DFT results

## (101) surface of α-cristobalite SiO$_2$ with a single-silanol density of 4.9 nm⁻², C atom (in C16H41N4Nb; bonded to 2 H, N and C; C-N 1.46 Å, C-C 1.53 Å; one of 5 alike) of reacted Nb(NtBu)(NEt2)3 (turned into C16H41N4Nb (with H2 from the slab, on O)), coverage 0.61 per nm²
r2SCAN ΔSCF on r2SCAN+rVV10 geometries results
remark: not checked against measurements; other products may be lower
core-level C 1s binding-energy shift (relative to C bonded to 2 H, N and C in gaseous Nb(NtBu)(NEt2)3): 0.76 eV
initial-state part of the C 1s shift (relative to C bonded to 2 H, N and C in gaseous Nb(NtBu)(NEt2)3): 1.31 eV
final-state (screening) part of the C 1s shift (relative to C bonded to 2 H, N and C in gaseous Nb(NtBu)(NEt2)3): -0.55 eV

## β-Si3N4(0001) with 6.0 NH2 and 6.0 NH per nm², C atom (in C2H7AlN; bonded to 2 H, C and Al) of the adsorbed product of the step N-AlEt2* + NH3 → N-AlEt(NH2)* + C2H6 (earlier: AlEt3 monomer binds at N-H and loses Et as C2H6), coverage 0.67 per nm²
r2SCAN ΔSCF on r2SCAN+rVV10 geometries results
remark: not checked against measurements; the product may have lower forms
core-level C 1s binding-energy shift (relative to C bonded to 2 H, C and Al in gaseous AlEt3): -1.95 eV
initial-state part of the C 1s shift (relative to C bonded to 2 H, C and Al in gaseous AlEt3): -0.98 eV
final-state (screening) part of the C 1s shift (relative to C bonded to 2 H, C and Al in gaseous AlEt3): -0.97 eV

## bare amorphous InGaZnO4, C atom (bonded to 3 H and C; 0.5 Å above the adsorbate-free surface's top heavy atom; one of 3 alike) of intact adsorbed Si(OEt)4, coverage 0.86 per nm²
HSE06 ΔSCF on r2SCAN+rVV10 geometries results
remark: not checked against measurements; one small patch, and a learned potential made the glass; at best metastable, as a reacted form is lower
core-level C 1s binding-energy shift (relative to C bonded to 3 H and C in gaseous Si(OEt)4): -0.19 eV

## bare (0001)-oriented ruthenium surface, C atom (in C5H4; bonded to H and 2 C, and to Ru of the surface; C-C 1.41 to 1.47 Å, C-surface Ru 2.46 Å; one of 2 alike) of the adsorbed product of the step C5H5* → C5H4* + H* (earlier: Cp is adsorbed alone), coverage 0.99 per nm²
RPBE ΔSCF on r2SCAN+rVV10 geometries results
remark: not checked against measurements; the product may have lower forms
core-level C 1s binding-energy shift (relative to C bonded to H and 2 C in gaseous CpH, 1.35 and 1.46 Å from its heavy neighbours, after adding the adsorbate-free surface's work function): -1.31 eV

## amorphous Al2O3 with 7.2 OH per nm², C atom (bonded to 3 H and Al; one of 2 alike) of intact adsorbed AlHMe2, coverage 0.90 per nm²
r2SCAN ΔSCF on r2SCAN+rVV10 geometries results
remark: not checked against measurements; one small patch, and a learned potential made the glass; the surface is metastable, as it has a lower form; a bond of the surface opens
core-level C 1s binding-energy shift (relative to C bonded to 3 H and Al in gaseous AlHMe2): -1.44 eV
initial-state part of the C 1s shift (relative to C bonded to 3 H and Al in gaseous AlHMe2): -0.61 eV
final-state (screening) part of the C 1s shift (relative to C bonded to 3 H and Al in gaseous AlHMe2): -0.83 eV

## bare (110)-oriented tungsten surface, C atom (in C3H7Si; bonded to 2 H and 2 C) of reacted Si(nPr)Cl3 (split into C3H7Si (on W) and 3 × Cl (on W)), coverage 0.88 per nm²
r2SCAN ΔSCF on r2SCAN+rVV10 geometries results
remark: not checked against measurements; other products may be lower; a charge-transfer final state, so the main line may lie higher
core-level C 1s binding-energy shift (relative to C bonded to 2 H and 2 C in gaseous Si(nPr)Cl3, after adding the adsorbate-free surface's work function): -1.28 eV
final-state (screening) part of the C 1s shift (relative to C bonded to 2 H and 2 C in gaseous Si(nPr)Cl3, after adding the adsorbate-free surface's work function): -1.64 eV

## Ir(111), with a quarter layer of O in fcc hollows (2×2), C atom (in C4H10AlO; bonded to 3 H and Al) of reacted AlMe2(OiPr) (split into C4H10AlO (on Ir and O) and CH3 (on O)), coverage 0.98 per nm²
PBEsol ΔSCF on r2SCAN+rVV10 geometries results
remark: not checked against measurements; other products may be lower
core-level C 1s binding-energy shift (relative to C bonded to 3 H and Al in gaseous AlMe2(OiPr), after adding the adsorbate-free surface's work function): -0.79 eV

## bare RuAl(110) surface, C atom (bonded to 3 H and C; one of 2 alike) of intact adsorbed HNEt2, coverage 1.00 per nm²
RPBE ΔSCF on r2SCAN+rVV10 geometries results
remark: not checked against measurements
core-level C 1s binding-energy shift (relative to C bonded to 3 H and C in gaseous HNEt2, after adding the adsorbate-free surface's work function): -1.00 eV

## bare TiN(100) surface, C atom (bonded to 2 O and C) of intact adsorbed EtCOOH, coverage 0.86 per nm²
PBEsol ΔSCF on r2SCAN+rVV10 geometries results
remark: not checked against measurements; at best metastable, as a reacted form is lower
core-level C 1s binding-energy shift (relative to C bonded to 2 O and C in gaseous EtCOOH, after adding the adsorbate-free surface's work function): -4.34 eV

## bare (110)-oriented molybdenum surface, C atom (bonded to H, 2 C and Ru, and to Mo of the surface; C-C 1.52 to 1.53 Å, C-Ru 2.12 Å, C-surface Mo 2.29 Å; one of 2 alike) of intact adsorbed (benzene)(1,3-cyclohexadiene)ruthenium, coverage 0.89 per nm²
r2SCAN ΔSCF on r2SCAN+rVV10 geometries results
remark: not checked against measurements; partly dissociated, with a bond stretched by over 18%
core-level C 1s binding-energy shift (relative to C bonded to H, 2 C and Ru in gaseous Ru(C6H6)(chd), 1.43, 1.52 and 2.16 Å from its heavy neighbours, after adding the adsorbate-free surface's work function): -0.28 eV
initial-state part of the C 1s shift (relative to C bonded to H, 2 C and Ru in gaseous Ru(C6H6)(chd), 1.43, 1.52 and 2.16 Å from its heavy neighbours, after adding the adsorbate-free surface's work function): 2.21 eV
final-state (screening) part of the C 1s shift (relative to C bonded to H, 2 C and Ru in gaseous Ru(C6H6)(chd), 1.43, 1.52 and 2.16 Å from its heavy neighbours, after adding the adsorbate-free surface's work function): -2.49 eV

## pristine (101) facet of anatase TiO$_2$, C atom (in C2H6N; bonded to 3 H and N; one of 2 alike) of the adsorbed product of the step SiMe3(NMe2) → SiMe3* + NMe2*, coverage 0.86 per nm²
r2SCAN ΔSCF on r2SCAN+rVV10 geometries results
remark: not checked against measurements; the product may have lower forms
core-level C 1s binding-energy shift (relative to C bonded to 3 H and N in gaseous SiMe3(NMe2)): -0.63 eV
initial-state part of the C 1s shift (relative to C bonded to 3 H and N in gaseous SiMe3(NMe2)): 0.82 eV
final-state (screening) part of the C 1s shift (relative to C bonded to 3 H and N in gaseous SiMe3(NMe2)): -1.45 eV

## bare NiAl(110), C atom (bonded to 2 O, and to Ni of the surface) of intact adsorbed CO2, coverage 1.08 per nm²
PBEsol ΔSCF on r2SCAN+rVV10 geometries results
remark: not checked against measurements; at best metastable, as a reacted form is lower
core-level C 1s binding-energy shift (relative to C bonded to 2 O in gaseous CO2, after adding the adsorbate-free surface's work function): -5.81 eV

## diamond (C), substitutional selenium dopant (Se$_\text{C}$), charge 0, atom: C with 4 C at 1.53 to 1.55 Å, 2.7 Å from the defect
r2SCAN ΔSCF results
remark: such values missed their lab check
core-level C 1s binding-energy shift (relative to the perfect crystal): 0.29 eV
initial-state part of the C 1s shift (relative to the perfect crystal): 0.35 eV
final-state (screening) part of the C 1s shift (relative to the perfect crystal): -0.06 eV

## hydrogen-passivated Si(111) surface with one H per outermost Si atom, C atom (in C5H9O2; bonded to H and 2 C) of reacted acetylacetone (enol) (turned into C5H9O2 (with H from the slab, on Si)), coverage 0.87 per nm²
HSE06 ΔSCF on r2SCAN+rVV10 geometries results
remark: not checked against measurements; other products may be lower
core-level C 1s binding-energy shift (relative to C bonded to H and 2 C in gaseous Hacac): -1.61 eV

## HfO$_2$($\bar{1}$11) (monoclinic, hydroxylated, 2.3 terminal OH nm⁻² + 2.3 bridging OH nm⁻²), C atom (bonded to 2 H and 2 C; one of 2 alike) of intact adsorbed BuSH, coverage 0.76 per nm²
r2SCAN ΔSCF on r2SCAN+rVV10 geometries results
remark: not checked against measurements
core-level C 1s binding-energy shift (relative to C bonded to 2 H and 2 C in gaseous BuSH, 1.52 and 1.53 Å from its heavy neighbours): -0.80 eV
initial-state part of the C 1s shift (relative to C bonded to 2 H and 2 C in gaseous BuSH, 1.52 and 1.53 Å from its heavy neighbours): 0.28 eV
final-state (screening) part of the C 1s shift (relative to C bonded to 2 H and 2 C in gaseous BuSH, 1.52 and 1.53 Å from its heavy neighbours): -1.08 eV

## bare ($\bar{1}$11) surface of monoclinic ZrO$_2$, C atom (in C4F4; bonded to 2 C, and to Zr of the surface) of reacted hexafluorobutadiene (split into C4F4 (on O and Zr) and 2 × F (on Zr)), coverage 0.75 per nm²
HSE06 ΔSCF on r2SCAN+rVV10 geometries results
remark: not checked against measurements; other products may be lower; less sure, as electrons probably drifted into a level that the hole pulls down
core-level C 1s binding-energy shift (relative to C bonded to 2 C and F in gaseous C4F6): -4.92 eV

## bare AlN(10-10), C atom (bonded to H and 2 C, and to Al of the surface) of intact adsorbed MgCp2, coverage 1.08 per nm²
PBEsol ΔSCF on r2SCAN+rVV10 geometries results
remark: not checked against measurements; partly dissociated, with a bond stretched by over 18%
core-level C 1s binding-energy shift (relative to C bonded to H, 2 C and Mg in gaseous MgCp2): -0.36 eV

## bare Cu(111), C atom (bonded to 2 H and 2 C; one of 2 alike) of intact adsorbed BuOH, coverage 1.14 per nm²
r2SCAN ΔSCF on r2SCAN+rVV10 geometries results
remark: not checked against measurements; the hole is probably overscreened in this small cell
core-level C 1s binding-energy shift (relative to C bonded to 2 H and 2 C in gaseous BuOH, 1.52 and 1.52 Å from its heavy neighbours, after adding the adsorbate-free surface's work function): -0.72 eV
final-state (screening) part of the C 1s shift (relative to C bonded to 2 H and 2 C in gaseous BuOH, 1.52 and 1.52 Å from its heavy neighbours, after adding the adsorbate-free surface's work function): -1.87 eV

## bare wurtzite ZnO(10-10), C atom (in C2H6N; bonded to 3 H and N; C-N 1.42 Å) of the adsorbed product of the step Hf(NMe2)4 → Hf(NMe2)3* + NMe2*, coverage 0.75 per nm²
r2SCAN ΔSCF on r2SCAN+rVV10 geometries results
remark: not checked against measurements; the product may have lower forms
core-level C 1s binding-energy shift (relative to C bonded to 3 H and N in gaseous Hf(NMe2)4): -0.65 eV
initial-state part of the C 1s shift (relative to C bonded to 3 H and N in gaseous Hf(NMe2)4): 0.75 eV
final-state (screening) part of the C 1s shift (relative to C bonded to 3 H and N in gaseous Hf(NMe2)4): -1.40 eV

## bare GaAs(110), C atom (bonded to 3 H and C) of intact adsorbed EtOH, coverage 0.74 per nm²
r2SCAN ΔSCF on r2SCAN+rVV10 geometries results
remark: not checked against measurements
core-level C 1s binding-energy shift (relative to C bonded to 3 H and C in gaseous EtOH): -0.30 eV
initial-state part of the C 1s shift (relative to C bonded to 3 H and C in gaseous EtOH): 1.16 eV
final-state (screening) part of the C 1s shift (relative to C bonded to 3 H and C in gaseous EtOH): -1.46 eV

## bare CoSi2(111), ending in a Si-Co-Si trilayer, C atom (in C2H3O; bonded to 3 H and C) of reacted acetic acid (split into C2H3O (on Co and Si) and OH (on Si)), coverage 0.91 per nm²
r2SCAN ΔSCF on r2SCAN+rVV10 geometries results
remark: not checked against measurements; other products may be lower
core-level C 1s binding-energy shift (relative to C bonded to 3 H and C in gaseous AcOH, after adding the adsorbate-free surface's work function): -1.93 eV
initial-state part of the C 1s shift (relative to C bonded to 3 H and C in gaseous AcOH, after adding the adsorbate-free surface's work function): 0.56 eV
final-state (screening) part of the C 1s shift (relative to C bonded to 3 H and C in gaseous AcOH, after adding the adsorbate-free surface's work function): -2.49 eV

## bare (111)-oriented rhodium surface, C atom (bonded to 3 H and N; one of 8 alike) of intact adsorbed Zr(NMe2)4, coverage 1.01 per nm²
PBEsol ΔSCF on r2SCAN+rVV10 geometries results
remark: not checked against measurements
core-level C 1s binding-energy shift (relative to C bonded to 3 H and N in gaseous Zr(NMe2)4, after adding the adsorbate-free surface's work function): -0.26 eV

## bare (0001)-oriented cobalt surface, C atom (in C10H9Ru; bonded to H, 2 C and Ru; one of 9 alike) of reacted RuCp2 (split into C10H9Ru (on Co) and H (on Co)), coverage 1.19 per nm²
RPBE ΔSCF on r2SCAN+rVV10 geometries results
remark: not checked against measurements; other products may be lower; the hole is probably overscreened in this small cell; a charge-transfer final state, so the main line may lie higher
core-level C 1s binding-energy shift (relative to C bonded to H, 2 C and Ru in gaseous RuCp2, after adding the adsorbate-free surface's work function): -0.23 eV

## clean (001)-oriented C54 TiSi$_2$ surface, C atom (bonded to O and 2 C, and to Si of the surface) of intact adsorbed acetone, coverage 0.64 per nm²
PBEsol ΔSCF on r2SCAN+rVV10 geometries results
remark: not checked against measurements; the thin slab distorts; the surface is metastable, as it has a lower form
core-level C 1s binding-energy shift (relative to C bonded to O and 2 C in gaseous acetone, after adding the adsorbate-free surface's work function): -4.03 eV